## tantalum disilicide (P6$_2$22), suspended (0001)-oriented film, 2.4 nm in thickness,, 11 atomic layers thick, [10$\bar{1}$0] transport direction, T = 300 K
r²SCAN results
remark: not checked against measurements
ballistic conductance per width G/W at -0.2 eV relative to the Fermi level: 11.5 G₀/nm
ballistic conductance per width G/W at -0.1 eV relative to the Fermi level: 12.1 G₀/nm
ballistic conductance per width G/W at +0.1 eV relative to the Fermi level: 11.4 G₀/nm
ballistic conductance per width G/W at +0.2 eV relative to the Fermi level: 11.7 G₀/nm

## cobalt metal (P6$_3$/mmc), suspended (0001)-oriented film, 1.19 nm in thickness,, slab of 6 atomic layers, ordered N adlayer (9.6 atoms/nm²) on the top surface, 300 K, transport along [1$\bar{1}$00]
RPBE on rescaled PBEsol geometries results
remark: not checked against measurements
ballistic conductance per unit width: 14.6 G₀/nm
conductance per unit cross-section in the ballistic limit: 0.927 ×10¹⁵ S/m²
ballistic conductance per unit area relative to bulk: 0.895
conductivity normalised by its bulk value at the same constant τ: 0.645
ratio of majority-spin to total ballistic conductance: 44 %